{"formula": "amorphous Ga-Zn-O with Ga:Zn = 2:1", "case": "Zn atom (with a share of the trapped electrons; neighbours O at 1.99, 2.02 and 2.26 Å; nearest metal Ga at 2.41 Å; 2.09 Å from the defect) at an O vacancy (charge 0; the missing O was bonded to 2 Ga and 2 Zn; nearest metals Zn at 2.1 Å, Ga at 2.2 Å, Ga at 2.2 Å, Zn at 2.3 Å and Ga at 3.5 Å)", "xc": "DFT-r2SCAN", "remark": "not checked against measurements; a learned potential made the glass; with the core hole its sign may differ", "initial-state Zn 1s core-level binding energy shift relative to the Zn average in the defect-free film [eV]": 0.70, "defect-induced initial-state shift in the Zn 1s binding energy of the same atom [eV]": 0.50}
{"formula": "hydroxylated rutile SnO2(110), with 4.7 terminal OH and 4.7 bridging OH per nm²", "case": "etch step *Sn + *OH + HBr(g) → *Sn-Br + H2O(g) (HBr turning OH into H2O), in-plane cell area of 1.29 nm²", "xc": "r2SCAN+rVV10", "remark": "sensitive to the slab's thickness; the saddle covers only a later part of the step", "ZPE(TS) − ZPE(separated reactants) [eV]": 0.14}
{"formula": "amorphous InGaZnO4 with 6.9 OH/nm²", "case": "band of the bend of OH bonded to Ga (one mode per cell) at the reacting site after the step O-H* + O-AlCl2* → (O)2AlCl* + HCl (earlier: AlCl3 monomer binds at O-H and loses Cl as HCl), simulation cell of 1.2 nm²", "xc": "r2SCAN+rVV10", "remark": "not checked against measurements; one small patch, and a learned potential made the glass; other bonds also changed, which the equation doesn't show; the product may have lower forms", "IR intensity per cell from the dynamic dipole normal to the surface [km/mol]": 0.2}
{"formula": "reaction Si2Cl6* → 2 SiCl3* on Ni-terminated δ-Ni2Si(100) (axes b < a < c) precovered with 3.8 CO per nm²", "case": "A = 1.05 nm²", "xc": "RPBE//rev-vdW-DF2", "remark": "the layer rearranges into a higher form than its reference, and a lower one may exist; DFT didn't follow the whole path", "saddle-point energy with respect to the gaseous reactant [eV]": 3.03}
{"formula": "wurtzite GaN", "sg": "P63mc", "case": "Sc on Ga's site next to interstitial H, charge +1, atom: Sc with 4 N at 2.04 to 2.15 Å, part of the defect", "xc": "PBEsol ΔSCF on r2SCAN geometries", "remark": "such values missed their lab check, which had only other elements", "Sc 2p BE shift referenced to the scandium-on-gallium defect with charge 0 [eV]": 0.96}
{"formula": "Ir(cod)* + O* ⟶ Ir(cyclo[CCH2CH2CHCHCH2CH2CH])* + OH* over iridium(100)", "case": "cod: 1,5-cyclooctadiene", "xc": "rev-vdW-DF2", "remark": "this method missed its lab check", "activation barrier with respect to the separately adsorbed reactants [eV]": 0.77}
{"formula": "m-zirconium(IV) oxide", "case": "As-for-O substitution, 3-fold Zr-coordinated O site, mean distance 2.09 Å, total magnetic moment 1 μB for q = 0 and 0 μB for q = -1", "xc": "HISS", "remark": "it has rearranged away from the named sites; one charge is never the lowest (negative U); the host also self-traps holes; such values missed their lab check", "emission linewidth at 0 K for hole capture by the -1 charge state [eV]": 0.50}
{"formula": "hydroxylated m-HfO2 (001) with bridging OH at 7.6 per nm²", "case": "recoil ejection of O from the surface, T = 0 K, cell area A = 1.06 nm², outward recoil ⊥ surface, O bound to 3 substrate Hf atoms, height −2.22 Å relative to the topmost atom", "xc": "RPBE on r2SCAN geometries", "remark": "not checked against measurements", "unrelaxed removal energy of neutral O (all atoms fixed) [eV]": 9.08}
{"formula": "gas-phase ligand exchange Cu(P(CH3)3)Cp + Al(CH3)3 → Cu(P(CH3)3)(CH3) + Al(CH3)2Cp", "xc": "PW6B95-D3(BJ)//ωB97X-D3(BJ)", "remark": "not checked against measurements", "singlet TS enthalpy at 298 K with respect to the isolated reactants (step 1 of 2) [kJ/mol]": -42.8}
{"formula": "In-Ga-Zn oxide (amorphous, 1:3:6 metal atomic ratio)", "case": "Ga atom (bonded to 4 O; 3.42 Å from the defect) at an O vacancy (charge +2; the missing O was bonded to 1 Ga and 3 Zn; nearest metals Ga at 2.0 Å, Zn at 2.1 Å, Zn at 2.7 Å, Zn at 2.8 Å and Ga at 3.4 Å)", "xc": "LAK on r2SCAN geometries", "remark": "such values missed their lab check; a learned potential made the glass", "⁷¹Ga quadrupole coupling C_Q (eQV_zz/h) [MHz]": -12.2}
{"formula": "In-Ga-Zn oxide (amorphous, 5:1:3 metal atomic ratio)", "case": "O atom (bonded to 3 In and 1 Zn; 3.69 Å from the defect) at interstitial H (charge +1; as a hydroxyl; nearest metals Ga at 2.3 Å, In at 2.5 Å, Ga at 2.8 Å, In at 2.9 Å and Zn at 3.0 Å)", "xc": "DFT-r2SCAN", "remark": "not checked against measurements; a learned potential made the glass; includes a lasting rearrangement of the glass; without the cell's charged background, about 0.2 eV higher per unit of positive charge; with the core hole its sign may differ", "initial-state O 1s core-level binding energy shift relative to the O average in the defect-free film [eV]": 0.15, "defect-induced initial-state shift in the O 1s binding energy of the same atom [eV]": 0.06}
{"formula": "(001)-oriented polar orthorhombic Hf0.5Zr0.5O2 (space group Pca2_1) between short-circuited oxygen-terminated RuO2(100) electrodes", "case": "8 cation planes thick, ordered alloy, rutile RuO2 strained to fit the film, abrupt single-domain model, polarization counted from cubic fluorite, with 1 O removed for each outermost cation at its top interface, polarized away from the top interface", "xc": "spin-polarized r2SCAN+rVV10 on geometries relaxed without spin", "remark": "not checked against measurements; an electrode reconstructed; an energy is sensitive to spin; the reference film became distorted at an interface; includes any change in the interface's reconstruction", "energy of the oxygen-poor interface relative to the stoichiometric one (uncorrected, chemical potential set by O2 at 0 K) [eV per O removed]": 2.89}
{"formula": "SiO2 on the Si3N4 substrate", "case": "O atom (bonded to 1 Si at 1.66 Å and 1 As at 1.80 Å with an angle of 115°; bonded to the added As; 1.0 Å into the amorphous Si3N4 from the interface) at a Si dangling bond (backed by two N and one O) with As in place of the Si (charge 0; 0.4 Å into the amorphous Si3N4 from the interface) in a stack", "xc": "r2SCAN ΔSCF on HSE06 geometries", "remark": "atoms' shifts narrowly missed their lab check; one small model of the interface", "O 1s CLS vs. the same atom with the defect absent [eV]": -0.61}
{"formula": "elementary step HCHO* → HCO* + H* on CO-covered Rh(111) with 9.9 preadsorbed CO per nm²", "case": "A = 1.01 nm²", "xc": "harmonic transition-state theory on optB88-vdW//rev-vdW-DF2", "remark": "the same calculation in rev-vdW-DF2 missed its lab check on clean surfaces' barriers; the barrier may be too high, as the path starts above the reactants' lowest state", "log10(k1/s⁻¹), forward step, T = 200 °C": 6.1, "log10(k1/s⁻¹), forward step, T = 300 °C": 7.2, "log10(k1/s⁻¹), forward step, T = 400 °C": 7.9, "log10 of the reverse rate constant in s⁻¹ at 300 °C, per site at unit coverages": 5.6}
{"formula": "the reaction Ru(MeCp)2* → Ru(MeCp)* + (MeCp)* on Ru(0001) precovered with 1.3 (MeCp) per nm²", "case": "1.59 nm² cell", "xc": "harmonic transition-state theory on RPBE//rev-vdW-DF2", "remark": "DFT didn't follow the whole path; may be too fast, as any rise to the separated fragments isn't counted", "log10 of the probability of reaction per impinging gas molecule at 300 °C, provided the layer does not block it": -25.9}
{"formula": "α-cristobalite SiO2(101) surface with 2.4 OSi(CH3)3 and 2.4 OH groups per nm²", "case": "N atom (in a molecule with no bond to the surface; bonded to 2 C and Zr; one of 4 alike) of intact adsorbed Zr(NMe2)4, at a coverage of 0.61/nm²", "xc": "HSE06 ΔSCF on r2SCAN+rVV10 geometries", "remark": "not checked against measurements; one of several forms of this termination", "change in N 1s binding energy from that of N bonded to 2 C and Zr in tetrakis(dimethylamino)zirconium vapour [eV]": -0.81}
{"formula": "β-gallium sesquioxide", "sg": "C2/m, #12", "case": "C-for-O substitution paired with Li in an interstitial position, charge 0, spin 1/2, on the O site with 4 Ga at a mean 2.01 Å, about C1 symmetry, nucleus: O with 3 Ga at 1.84 to 1.96 Å, 3.03 Å from the atom with the most spin", "xc": "r2SCAN on HSE06 geometries", "remark": "this charge is never the stable one; in a test radical the isotropic part was over 25% off the all-electron value", "a_iso(¹⁷O) [MHz]": -21.2, "¹⁷O anisotropic HFCC A_aniso (A∥ = A_iso + 2A_aniso) [MHz]": -4.88}
{"formula": "adsorbate-free Al(111) surface", "case": "ordered monolayer of the sulfonic acid C8H18O3S (R-SO3H → RSO3* + ½ H2, R = octyl), areal density 4.15 nm⁻², 2-molecule supercell", "xc": "rev-vdW-DF2", "number of tail bonds in the gauche conformation [per cell]": 0, "mean molecule–substrate bond count [per molecule]": 2, "average O(molecule)–Al(surface) bond distance [Å]": 1.95}
{"formula": "O vacancy near the interface of SiO2 on the polar faces of GaN", "case": "1.1 Å into the amorphous SiO2 from interface 2, the N face, (000-1), of GaN against SiO2, total charge +1, reaction: Si-H-Si → Si-Si + H on a nearby anion", "xc": "r2SCAN + harmonic transition-state theory", "remark": "one path at one site in one model; only H's modes are counted; no tunnelling; not checked against measurements", "H/D KIE for the forward step at 125 °C": 1.9, "H/D KIE for the forward step at 400 °C": 1.6, "factor by which the reverse reaction is faster with hydrogen than with deuterium at 125 °C": 3.6, "factor by which the reverse reaction is faster with hydrogen than with deuterium at 400 °C": 2.3}
{"formula": "Pt2Al3", "sg": "P-3m1, #164", "case": "freestanding (0001) thin film (t = 2.08 nm), 20-atomic-layer slab, Al-terminated on both sides, unrelaxed spacing of 0.97 Å to the subsurface Pt layer", "xc": "PBEsol on rescaled r2SCAN geometries", "Fermi-level DOS per atom [states/(eV atom)]": 0.181}
{"formula": "Mn substituting for Si at the B20 CoSi(001)/O-terminated α-quartz SiO2(0001) coincidence interface", "case": "Γ = 1/1.54 atoms/nm², 8:7 interface supercell, twisted by 0°, SiO2 lattice strained 2.9% and 1.8%", "xc": "RPBE", "remark": "the same calculation in r2SCAN missed its lab check; an idealized interface, with no sites tried inside the SiO2; the partner has distorted; the host has moments that may be an artifact; the interface was relaxed in a higher electronic state; the fracture surfaces are metastable; the conductor would break within itself first; the bare oxygen-rich face may have a lower form", "free-surface minus interface segregation energy per solute atom (Rice-Wang, negative = embrittling), with the solute on the CoSi fracture surface [eV]": -0.07}
{"formula": "reaction Ru(CO)2* → Ru(CO)* + CO* on Ru/Si-terminated CsCl-type RuSi(110) precovered with 8.2 SiCl per nm²", "case": "A = 0.97 nm²", "xc": "rev-vdW-DF2", "remark": "this method missed its lab check on clean surfaces' barriers; the layer has a lower arrangement that the search missed; the barrier may be too high, as the path starts above the reactants' lowest state; the surface itself rearranges; the layer rearranges into a higher form than its reference, and a lower one may exist; the search may have missed a lower arrangement of the layer; the layer is metastable; no saddle was found on the path", "highest energy along the proposed pathway minus the clean-surface value, both relative to the gas phase [eV]": 0.76}
{"formula": "the reaction SiH3N(CH3)2* → SiH2N(CH3)2* + H* on Sc/Si-terminated ScSi(010) (axes c < a < b)", "xc": "harmonic transition-state theory on r2SCAN+rVV10//rev-vdW-DF2", "remark": "the same calculation in rev-vdW-DF2 missed its lab check on barriers; no saddle, as the path falls straight to the products", "log10(k1/s⁻¹), forward step, T = 200 °C": 11.6, "log10(k1/s⁻¹), forward step, T = 300 °C": 11.8, "log10(k1/s⁻¹), forward step, T = 400 °C": 12.0, "log10 of the reverse rate constant in s⁻¹ at 300 °C, per site at unit coverages": 9.6, "common logarithm of the reaction probability per molecule striking the surface from the gas at 300 °C": 0.0}
{"formula": "hydrogen-terminated germanium (111) surface with a single hydrogen atom on every outermost germanium atom", "case": "ordered monolayer of the alkyne C20H38 (Ge-H* + R-C≡CH → Ge-CH=CHR*, R = octadecyl), areal density 3.61 nm⁻², 1-molecule supercell", "xc": "rev-vdW-DF2", "remark": "this kind of calculation missed its lab check; such tilts were far too large", "polar angle of the tail axis measured from the substrate normal [degrees]": 52}
{"formula": "cleavage of oxygen from surface-bound MoOI, with MoI and O both staying adsorbed, on Mo5Si3(110) terminated by silicon", "xc": "harmonic transition-state theory on r2SCAN+rVV10//rev-vdW-DF2", "remark": "the same calculation in rev-vdW-DF2 missed its lab check on barriers", "log10(k1/s⁻¹), forward step, T = 200 °C": 7.6, "log10(k1/s⁻¹), forward step, T = 300 °C": 8.5, "log10(k1/s⁻¹), forward step, T = 400 °C": 9.1, "log10 of the reverse rate constant in s⁻¹ at 300 °C, per site at unit coverages": 7.3}
{"formula": "rock-salt PbSe", "sg": "Fm-3m", "case": "Cd on Pb's site, in the growth that favours it most, with chemical potentials relative to the elements of -0.12 eV for Cd and 0 eV for Pb", "xc": "r2SCAN+rVV10 with HSE06 band edges", "remark": "not checked against measurements", "charge-state 0 formation energy (EF at the VB maximum) [eV]": 0.30, "formation energy with the Fermi level at midgap [eV]": 0.30}
{"formula": "stannic sulfide (SnS2)", "sg": "P-3m1, #164", "case": "1T, tension along [2-1-10], other stresses relaxed", "xc": "r2SCAN+rVV10", "σ_true at 15% tensile strain [GPa]": 10.2}
{"formula": "dititanium nitride (Ti2N)", "sg": "P42/mnm, #136", "case": "B in an interstitial position, another low-lying site, B displaces N and occupies its site, adjacent to 6 Ti (host N off the lattice sites), 0.04 Å from the nearest ideal N site", "xc": "RPBE on rescaled r2SCAN geometries", "remark": "not checked against measurements", "ZPE-uncorrected site energy measured from the r2SCAN-preferred boron site (coordination of 6 Ti and 2 N) [eV]": 0.07}
{"formula": "the aqueous cleavage of the Si-N bond of Si(NH2)(OH)2-NHSiH3 (a cluster model of silicon nitride) by H2F3⁻", "case": "3 further explicit waters, etchant at 1 mol/L, associative path", "xc": "LC-ωPBE-D3(BJ)/SMD//B3LYP-D4", "remark": "this method missed its lab check; the change with temperature is unreliable; probably overstates the barrier, as another protonated group would leave first; ωB97M-V's Si-N barriers are far below those from measured etch rates", "log10 of the reaction rate per bond in 1/s from the Eyring equation at 80 °C with 1 M etchant": 7.0}
{"formula": "gas-phase dissociative electron attachment e⁻ + MnCp(C2Me2)(CO) → MnCp(CO)⁻ + MeC≡CMe", "case": "C2Me2: 2-butyne", "xc": "r2SCAN-D4//ωB97X-D3(BJ)", "remark": "not checked against measurements; a ground state's spin is unsure", "thermodynamic threshold (T = 0 K) [eV]": 0.65}
{"formula": "In-Ga-Zn oxide (amorphous, 2:1:3 metal atomic ratio)", "case": "O atom (bonded to 1 In and 3 Zn at 1.95 to 2.25 Å), no defects, quench #7", "xc": "r2SCAN with semicore states", "remark": "such values missed their lab check; a learned potential made the glass", "¹⁷O quadrupolar coupling constant C_Q [MHz]": 2.06}
{"formula": "the reaction MoO2Br2* → MoO2Br* + Br* on Si-terminated tetragonal MoSi2(112) precovered with 4.0 N(CH3)2 per nm²", "case": "1.24 nm² cell", "xc": "RPBE//rev-vdW-DF2", "remark": "the saddle has no imaginary mode on a rigid slab; the surface itself rearranges", "TS energy shift, covered minus clean surface, gas-referenced [eV]": 1.79}